When a metal-ferroelectric-metal stack of (001)-oriented P4mm PbTiO3 and Pt(001) electrodes at zero bias (17 cation planes thick, ending in TiO2, fcc Pt strained to fit the film, abrupt single-domain model, with Hf in place of all the outermost cations at its top interface) is calculated with LDA on r2SCAN+rVV10 geometries (remark: not checked against measurements), the energy of the up-polarized state relative to the down-polarized state is -0.72 J/m².